Computed values

When Cl replacing O adjacent to Mg replacing Zr in monoclinic ZrO₂ (charge 0, spin 1/2, on the O site with 3 Zr at a mean 2.09 Å, about C1 symmetry, nucleus: O with 3 Zr at 2.06 to 2.17 Å, 2.56 Å from the atom with the most spin) is calculated with PBEsol on HSE06 geometries (remark: this charge is never the stable one), the isotropic ¹⁷O hyperfine coupling a is -10.4 MHz, the axial ¹⁷O hyperfine coupling b (A∥ = a + 2b) is -19.0 MHz and the net spin on the atom (in its Voronoi cell) is 0.121 electrons. When Zn replacing Al adjacent to the H interstitial in corundum (Al₂O₃) (charge +2, spin 1, about C1 symmetry, nucleus: O with 3 Al at 1.91 to 2.00 Å, with the most spin) is calculated with DD-PBE0 on HSE06 geometries, the isotropic ¹⁷O hyperfine coupling a is -31.0 MHz, the axial ¹⁷O hyperfine coupling b (A∥ = a + 2b) is -63.6 MHz, the quadrupole coupling eQVzz/h of ¹⁷O is -13.5 MHz and the net spin on the atom (in its Voronoi cell) is 0.844 electrons. When N replacing O adjacent to the Na interstitial in alpha-quartz SiO₂ (P3₂21) (charge -1, spin 1/2, about C1 symmetry, nucleus: O with 2 Si at 1.59 to 1.71 Å, 1.71 Å from the atom with the most spin) is calculated with PBEsol on HSE06 geometries (remark: this charge is never the stable one), the isotropic ¹⁷O hyperfine coupling a is -129 MHz, the axial ¹⁷O hyperfine coupling b (A∥ = a + 2b) is -16.7 MHz, the quadrupole coupling eQVzz/h of ¹⁷O is -4.27 MHz and the net spin on the atom (in its Voronoi cell) is 0.133 electrons. When S replacing O in quartz-type GeO₂ (charge +1, spin 1/2, about C1 symmetry, nucleus: O with 2 Ge at 1.74 to 1.75 Å, 3.39 Å from the atom with the most spin) is calculated with PBEsol on HSE06 geometries (remark: a lower, rearranged state exists), the isotropic ¹⁷O hyperfine coupling a is -3.77 MHz, the axial ¹⁷O hyperfine coupling b (A∥ = a + 2b) is -2.56 MHz, the quadrupole coupling eQVzz/h of ¹⁷O is -7.18 MHz and the net spin on the atom (in its Voronoi cell) is 0.018 electrons. When Sb replacing Hf in HfSiO₄ (I4₁/amd) (charge -2, spin 1/2, about D2d symmetry, nucleus: O with 1 Si at 1.61 Å, 1 Hf at 2.13 Å and 1 Sb at 2.25 Å, 2.25 Å from the atom with the most spin, mean of 4 alike) is calculated with HSE06 (remark: this charge is never the stable one), the isotropic ¹⁷O hyperfine coupling a is -6.08 MHz, the axial ¹⁷O hyperfine coupling b (A∥ = a + 2b) is -1.01 MHz, the quadrupole coupling eQVzz/h of ¹⁷O is -3.02 MHz, the field-gradient asymmetry η is 0.80, the net spin on the atom (in its Voronoi cell) is 0.019 electrons and the net s spin on the atom (in its PAW sphere) is 0.001 electrons. We ran r2SCAN on HSE06 geometries on Os replacing Hf in monoclinic HfO₂ (charge +1, spin 3/2, about C1 symmetry, nucleus: O with 1 Os at 2.05 Å and 3 Hf at 2.18 to 2.33 Å, 2.05 Å from the atom with the most spin) (remark: in a test radical the isotropic part was over 25% off the all-electron value) and found that its isotropic ¹⁷O hyperfine coupling a is -6.58 MHz and its axial ¹⁷O hyperfine coupling b (A∥ = a + 2b) is 2.69 MHz. When Ir on Ti's site in rutile TiO2 (P42/mnm) (charge +3, spin 1, about D2h symmetry, nucleus: O with 3 Ti at 1.94 to 1.98 Å, 3.54 Å from the atom with the most spin, mean of 4 alike) is calculated with PBEsol on HSE06 geometries (remark: the ground state is unsure), the isotropic ¹⁷O hyperfine coupling a is -1.48 MHz, the axial ¹⁷O hyperfine coupling b (A∥ = a + 2b) is -0.88 MHz, the quadrupole coupling eQVzz/h of ¹⁷O is 1.05 MHz and the net spin on the atom (in its Voronoi cell) is 0.010 electrons. We ran PBEsol on HSE06 geometries on Y replacing La in hexagonal La₂O₃ (charge +1, spin 1/2, about C1 symmetry, nucleus: O with 1 Y at 2.26 Å and 3 La at 2.38 to 2.49 Å, 3.01 Å from the atom with the most spin) and found that its isotropic ¹⁷O hyperfine coupling a is -3.12 MHz, its axial ¹⁷O hyperfine coupling b (A∥ = a + 2b) is -9.52 MHz, its quadrupole coupling eQVzz/h of ¹⁷O is -1.39 MHz and its net spin on the atom (in its Voronoi cell) is 0.062 electrons. We ran PBEsol on HSE06 geometries on N replacing O adjacent to N replacing O in cubic Y₂O₃ (charge +1, spin 1/2, about C2 symmetry, nucleus: O with 4 Y at 2.24 to 2.33 Å, 2.97 Å from the atom with the most spin, mean of 2 alike) and found that its isotropic ¹⁷O hyperfine coupling a is 0.43 MHz, its axial ¹⁷O hyperfine coupling b (A∥ = a + 2b) is -0.14 MHz, its quadrupole coupling eQVzz/h of ¹⁷O is -1.08 MHz and its net spin on the atom (in its Voronoi cell) is -0.001 electrons. We ran PBEsol on HSE06 geometries on C replacing O adjacent to Cl replacing O in beta-Ga₂O₃ (charge 0, spin 1/2, on the O site with 3 Ga at a mean 1.91 Å and the O site with 4 Ga at a mean 2.01 Å, about Cs symmetry, nucleus: O with 4 Ga at 1.86 to 2.14 Å, 2.79 Å from the atom with the most spin, mean of 2 alike) (remark: this charge is never the stable one) and found that its isotropic ¹⁷O hyperfine coupling a is -13.5 MHz, its axial ¹⁷O hyperfine coupling b (A∥ = a + 2b) is -6.16 MHz, its quadrupole coupling eQVzz/h of ¹⁷O is -2.88 MHz and its net spin on the atom (in its Voronoi cell) is 0.036 electrons. When a C antisite on the Si site adjacent to O replacing C in 3C-SiC (F4̄3m) (3C polytype, charge +1, spin 1/2, about C3v symmetry, nucleus: O with 3 Si at 1.84 Å, part of the defect, 2.77 Å from the atom with the most spin) is calculated with PBEsol on HSE06 geometries, the isotropic ¹⁷O hyperfine coupling a is -50.4 MHz, the axial ¹⁷O hyperfine coupling b (A∥ = a + 2b) is -0.34 MHz, the quadrupole coupling eQVzz/h of ¹⁷O is 6.32 MHz and the net spin on the atom (in its Voronoi cell) is 0.013 electrons. We ran r2SCAN on HSE06 geometries on W on Hf's site next to interstitial H in HfZrO4 (Pc) (polar orthorhombic phase, Hf and Zr in alternate (001) planes, charge -1, spin 1, about C1 symmetry, nucleus: O with 1 Hf at 2.03 Å and 2 Zr at 2.03 to 2.13 Å, 2.93 Å from the atom with the most spin) (remark: in a test radical the isotropic part was over 25% off the all-electron value) and found that its isotropic ¹⁷O hyperfine coupling a is -6.30 MHz and its axial ¹⁷O hyperfine coupling b (A∥ = a + 2b) is -0.79 MHz. When Hf replacing In adjacent to a Zn antisite on the Ga site in InGaZnO₄ (P2/m) (Ga and Zn ordered in rows, charge +1, spin 1/2, on the In site with 6 O at a mean 2.19 Å, about Cs symmetry, nucleus: O with 1 Ga at 1.95 Å and 3 In at 2.18 to 2.25 Å, 2.69 Å from the atom with the most spin) is calculated with DD-PBE0 on HSE06 geometries, the isotropic ¹⁷O hyperfine coupling a is -3.28 MHz, the axial ¹⁷O hyperfine coupling b (A∥ = a + 2b) is -6.27 MHz, the quadrupole coupling eQVzz/h of ¹⁷O is -1.66 MHz and the net spin on the atom (in its Voronoi cell) is 0.033 electrons. We ran PBEsol on HSE06 geometries on Li on Mg's site next to Li on Mg's site in MgO (Fm-3m) (charge 0, spin 1, about D2h symmetry, nucleus: O with 5 Mg at 2.07 to 2.10 Å and 1 Li at 2.12 Å, 3.04 Å from the atom with the most spin, mean of 4 alike) (remark: HSE06, which gave the structure, may spread the hole too far; not a gapped ground state in this method) and found that its isotropic ¹⁷O hyperfine coupling a is -1.08 MHz, its axial ¹⁷O hyperfine coupling b (A∥ = a + 2b) is -2.09 MHz, its quadrupole coupling eQVzz/h of ¹⁷O is -0.25 MHz and its net spin on the atom (in its Voronoi cell) is 0.070 electrons.